Simulation summary

wurtzite aluminium nitride, Mo substitutional on Al, charge 0, spin 1/2, about Cs symmetry, nucleus: N with 3 Al at 1.87 to 1.89 Å and 1 Mo at 1.98 Å, 1.98 Å from the atom with the most spin, mean of 2 alike | PBEsol on HSE06 geometries (remark: the ground state is unsure) | a_iso(¹⁴N): -1.66 MHz | ¹⁴N anisotropic hyperfine constant b (A∥ = a + 2b): 2.68 MHz | N↑ − N↓ in the atom's Voronoi cell: 0.059 electrons